Computed values

Task: estimate the r²SCAN with semicore states result for an O atom (bonded to 1 In, 1 Ga and 1 Zn at 1.90 to 2.09 Å) in low-density amorphous InGaZnO4 (5.53 g/cm³) (non-defective cell, melt-quench realization 7) (remark: such values missed their lab check; a learned potential made the glass).
Answer: ¹⁷O quadrupolar coupling constant C_Q 3.98 MHz